Q: What does r²SCAN+rVV10 with HSE06 band edges give for interstitial Ni (Ni(i)) in tetragonal ordered AlSb0.5As0.5 (P-4m2) (an ordered alloy) (remark: a lower state may be missing; such peaks were too low in GaN)?
A: The luminescence peak if a centre of charge +1 captures an electron radiatively is 0.88 eV.

Task: estimate the HSE06 hybrid DFT result for a Ca atom occupying a Ga lattice site (CaGa) in monoclinic gallium(III) oxide (charge 0, spin 1/2, on the Ga site with 6 O at a mean 2.00 Å, about C1 symmetry, nucleus: O with 3 Ga at 1.86 to 1.95 Å, 2.77 Å from the atom with the most spin).
Answer: integrated p spin density inside the atomic PAW sphere 0.034 electrons

Task: estimate the r²SCAN ΔSCF on r²SCAN+rVV10 geometries result for a C atom (bonded to 3 H and C; one of 4 alike) of intact adsorbed Si(OEt)4 on hydroxylated (-111) surface of monoclinic ZrO2 with 4.5 bridging OH groups per nm² (coverage 0.75 per nm²) (remark: its lab check passed, but had no case like this; a bond of the surface opens).
Answer: C 1s core ionization energy (relative to the vacuum level of the surface with no adsorbate, calibrated using one experimental peak) 289.97 eV

Task: estimate the optB88-vdW//rev-vdW-DF2 result for Co(iPr-amd)2 adsorbed on Si-terminated CoSi2(111) precovered with 4.0 CH3 per nm² (1.49 nm² cell, iPr-amd: N,N'-diisopropylacetamidinate) (remark: the same calculation in rev-vdW-DF2 missed its lab check on clean surfaces).
Answer: ΔE_ads (negative for stable adsorption) -1.71 eV

Task: estimate the HSE06 ΔSCF on r²SCAN geometries result for an In atom (neighbours O at 2.02, 2.02, 2.13 and 2.17 Å; nearest metal Zn at 3.23 Å; 2.23 Å from the defect) at an O vacancy (charge +2; the missing O was bonded to 2 In and 2 Zn; nearest metals Zn at 2.1 Å, In at 2.2 Å, In at 2.4 Å, Zn at 3.1 Å and In at 3.8 Å) in In-Ga-Zn oxide (amorphous, 3:1:1 metal atomic ratio) (remark: not checked against measurements; a learned potential made the glass; without the cell's charged background, about 0.2 eV higher per unit of positive charge).
Answer: indium 3d core-level binding energy minus its mean value in the film without defects 0.89 eV

Task: estimate the r²SCAN ΔSCF on r²SCAN+rVV10 geometries result for a surface In atom (bonded to 5 O, and to S of the adsorbate; 0.8 Å below the adsorbate-free surface's top heavy atom; one of 2 alike) beside reacted H2S (split into SH (on In) and H (on O)) on clean In2O3(111) (bixbyite, space group Ia-3) (coverage 0.56 per nm²) (remark: its lab check passed, but had no case like this; its calibration, in a metal, may not carry over; other products may be lower).
Answer: In 3d5/2 core ionization energy (relative to the vacuum level of the surface with no adsorbate, calibrated using one experimental peak) 449.48 eV

Task: estimate the r²SCAN on r²SCAN+rVV10 geometries result for an Al atom (in C2H4Al; bonded to 2 C, and to 2 O of the surface) of the adsorbed product of the step O-AlEt2* → O-Al(CH2CH2)* + C2H6 (earlier: AlEt3 monomer binds at O-H and loses Et as C2H6) on SiO2(101) (α-cristobalite, single SiOH: 4.9 nm⁻²) (coverage 0.61 per nm²) (remark: the product may have lower forms).
Answer: ground-state QTAIM charge of Al 2.36 e, final-state partial charge on Al from Bader analysis, including the charge of the core hole 2.51 e and Bader electrons gained by the adsorbate upon core-hole creation (overestimates the charge transfer) 0.29

Task: estimate the LAK on r²SCAN geometries result for an O atom (bonded to 2 Ga and 1 Zn; 2.93 Å from the defect) at interstitial H (charge -1; as H on metal; nearest metals In at 1.7 Å, Ga at 2.6 Å, In at 2.7 Å, Ga at 2.8 Å and Zn at 2.8 Å) in In-Ga-Zn oxide (amorphous, 1:4:1 metal atomic ratio) (remark: such values missed their lab check; a learned potential made the glass; usually not the lowest form at this charge).
Answer: NQCC C_Q for ¹⁷O 5.66 MHz

Q: What does PBEsol ΔSCF on r²SCAN+rVV10 geometries give for a surface Co atom (bonded to 9 Co, and to P of the adsorbate; 0.1 Å above the adsorbate-free surface's top heavy atom) beside intact adsorbed PH3 on bare (0001)-oriented cobalt surface (coverage 1.19 per nm²) (remark: its lab check passed, but had no case like this; at best metastable, as a reacted form is lower; about the mean of a spin-split line)?
A: The XPS chemical shift of Co 2p3/2 from the substrate component is -0.05 eV.

Task: estimate the DD-r²SCAN result for substitutional Mg adjacent to substitutional Ge (MgC–GeC) in cubic diamond (carbon) (net spin 1 μB at charge -1 and 0 μB at charge -2) (remark: it has rearranged away from the named sites; the pair isn't bound at some charges).
Answer: configuration-coordinate difference ΔQ between the q = -1 and q = -2 equilibrium geometries 0.91 amu^½ Å and ΔR_max between charge states -1 and -2 0.11 Å

Q: What does G0W0@ωB97X-D3(BJ)//ωB97X-D3(BJ) give for gaseous nBuNH2 (name: butylamine)?
A: The E_B of occupied level 1 (numbered from the HOMO, degenerate levels grouped) is 9.5 eV, the E_B of occupied level 2 (numbered from the HOMO, degenerate levels grouped) is 12.0 eV, the E_B of occupied level 3 (numbered from the HOMO, degenerate levels grouped) is 12.2 eV, the E_B of occupied level 4 (numbered from the HOMO, degenerate levels grouped) is 12.7 eV, the E_B of occupied level 5 (numbered from the HOMO, degenerate levels grouped) is 12.7 eV and the E_B of occupied level 6 (numbered from the HOMO, degenerate levels grouped) is 13.5 eV.

Task: estimate the HSE06 on r²SCAN geometries result for interstitial N at the Si core of the vacancy-type Frank partial dislocation in hexagonal silicon carbide (P6_3mc) (4H polytype, Burgers vector 1/4[0001], line along ⟨11-20⟩, fault plane (0001), lowest core structure found, one defect per 12.3 Å of line) (remark: the same calculation in r2SCAN missed its lab check in Si; the clean core has a lower form, which was corrected for).
Answer: defect–dislocation binding energy for q = 0, positive for attraction 5.04 eV, defect–dislocation binding energy for q = +1, positive for attraction 5.52 eV and defect–dislocation binding energy for q = -1, positive for attraction 5.09 eV

Task: estimate the PBEsol ΔSCF on HSE06 geometries result for an O atom (bonded to 2 Al at 1.76 Å and 1 In at 2.15 Å; 4.3 Å from the defect's centre; 1.3 Å into the amorphous Al2O3 from the interface) at an In dangling bond (backed by two P and one O) (charge 0; spin moment 1 μB; 0.4 Å into the InP from the interface) in a stack of Al2O3 on InP(001) with In termination (remark: atoms' shifts narrowly missed their lab check; one small model of the interface; the mean of any spin-split line).
Answer: E_B − ⟨E_B⟩ for O 1s (average taken inside the amorphous Al2O3 without the defect) -0.28 eV

Q: What does r²SCAN+rVV10 give for a surface Ir atom (bonded to 9 Ir, and to O of the adsorbate; 0.1 Å above the adsorbate-free surface's top heavy atom; one of 5 alike) beside the adsorbed product of the step RuO4 → RuO3* + O* on bare Ir(111) (coverage 0.98 per nm²) (remark: the product may have lower forms)?
A: The d_min(Ir–Ir) is 2.65 Å, the longest Ir–Ir bond length is 2.76 Å and the Ir–O bond length to the adsorbate is 2.03 Å.

Task: estimate the LC-ωPBE-D3(BJ)/SMD//B3LYP-D4 result for bond-breaking attack by water, assisted by H2NCH2CH2NH2, on the Si–C bond of the low-k SiOCH model cluster Si(OH)F2–CH3 in the aqueous phase (3 further explicit waters, etchant at 1 mol/L, associative path) (remark: this method missed its lab check).
Answer: Gibbs free energy of the reactant complex relative to the separated reactants at 25 °C -4.2 kJ mol⁻¹, G(TS1) − ΣG(isolated reactants) at 25 °C (Si–O bond formation and 2 H transfers) 37.0 kJ mol⁻¹, ΔG(INT) vs. separated reactants (adduct, 25 °C) -3.6 kJ mol⁻¹, ΔG of TS2 vs. separated reactants (Si–C cleavage + H transfer, 25 °C) 139.4 kJ mol⁻¹ and free energy of the product complex with respect to the isolated reactants at 25 °C -90.2 kJ mol⁻¹

Q: What does harmonic transition-state theory on RPBE//rev-vdW-DF2 give for the reaction HfI2* + H* → HfI* + HI* on Hf/N-terminated HfN(100) (remark: freeing the products takes more than this barrier; a reactant or product has no intact minimum)?
A: The log10(k_f/s⁻¹) at 200 °C, per site at unit coverages is -19.0, the log10(k_f/s⁻¹) at 300 °C, per site at unit coverages is -13.4 and the log10(k_f/s⁻¹) at 400 °C, per site at unit coverages is -9.4.